DFT results

ordered AlP0.8As0.2 [I-4m2] by revTPSS => hole mass (harmonic mean over directions) 0.369 m_e
Li2ZnSiTe4 [I-42m] by optB88-vdW (remark: doubtful) => hole mass (harmonic mean over directions) 0.929 m_e
half-Heusler HfRhAs by MS2 => hole mass (harmonic mean over directions) 0.264 m_e
CsHSe [I4mm] by GLLB-SC (remark: doubtful) => hole mass (harmonic mean over directions) 1.531 m_e
HgSb2Se2Cl2 [C2/m] by PBEsol+D3 (remark: doubtful) => hole mass (harmonic mean over directions) 2.224 m_e
FrAgS [Cmcm] by DFT-r2SCAN => hole mass (harmonic mean over directions) 0.551 m_e
Hg2MgSeTe2 [Cm] by DFT-r2SCAN => hole mass (harmonic mean over directions) 0.132 m_e
CdZn7S5Se3 [P3m1] by N12 => hole mass (harmonic mean over directions) 0.450 m_e
ordered Mg0.2Zn0.8S [I-4m2] by r²SCAN+rVV10 => hole mass (harmonic mean over directions) 0.487 m_e
Cd3Zn2S3Se2 [R3m] by HLE17 => hole mass (harmonic mean over directions) 0.446 m_e
Ba2La2O2Se3 [C2/m] by r²SCAN+D3(BJ)-ATM (remark: doubtful) => hole mass (harmonic mean over directions) 0.710 m_e
Zn2SeTe [P3m1] by DFT-r2SCAN => hole mass (harmonic mean over directions) 0.278 m_e
Fr2KYI6 [Fm-3m] by LDA+SOC => hole mass (harmonic mean over directions) 1.007 m_e, shear modulus (Hill average) 4.20 GPa, Young's modulus (Hill average) 11.58 GPa, elastic constant C11 39.37 GPa, elastic constant C12 4.46 GPa
CsRbAu2Cl2F4 [Cm] by rev-vdW-DF2 (remark: doubtful) => hole mass (harmonic mean over directions) 2.998 m_e
InAlBAs3 [Cm] by DFT-PBEsol (remark: doubtful: the gap is so narrow that the bands may be inverted) => hole mass (harmonic mean over directions) 0.122 m_e
SrCaNBr [P-3m1] by rev-vdW-DF2 => hole mass (harmonic mean over directions) 3.978 m_e
Al4TiGeO10 [Amm2] by DFT (LDA) => hole mass (harmonic mean over directions) 1.291 m_e
AlGa3S2Te4 [P1] by DFT-PBEsol => hole mass (harmonic mean over directions) 0.390 m_e, shear modulus (Hill average) 17.53 GPa, Young's modulus (Hill average) 42.92 GPa, highest zone-centre vibration of the computed cell 456.0 cm⁻¹, energy of mixing from Ga2STe2 and Al2STe2 in the Imm2 structure 1.631 meV/atom, Poisson's ratio (Hill average) 0.224
SrSiSO6 [P312] by DFT-r2SCAN (remark: doubtful) => hole mass (harmonic mean over directions) 4.827 m_e
Sr2PbO4 [Cmce] by DFT (LDA) (remark: doubtful) => hole mass (harmonic mean over directions) 0.738 m_e
Cs2NaLiSe2 [P-4m2] by DFT-r2SCAN => hole mass (harmonic mean over directions) 1.101 m_e
Tl2ZrCl4Br2 [C2/m] by DFT-PBEsol => hole mass (harmonic mean over directions) 1.366 m_e, shear modulus (Hill average) 2.89 GPa, Young's modulus (Hill average) 8.00 GPa, Poisson's ratio (Hill average) 0.383, longitudinal speed of sound in a polycrystal 1.738 km/s, transverse speed of sound in a polycrystal 0.755 km/s
Rb2PdO2 [Cmc21] by DFT-PBEsol => hole mass (harmonic mean over directions) 2.069 m_e, shear modulus (Hill average) 17.39 GPa, Young's modulus (Hill average) 47.30 GPa, Poisson's ratio (Hill average) 0.360, longitudinal speed of sound in a polycrystal 3.726 km/s
HgPtCl6 [C2/m] by vdW-DF => hole mass (harmonic mean over directions) 2.166 m_e, shear modulus (Hill average) 6.43 GPa, Young's modulus (Hill average) 17.53 GPa, Poisson's ratio (Hill average) 0.363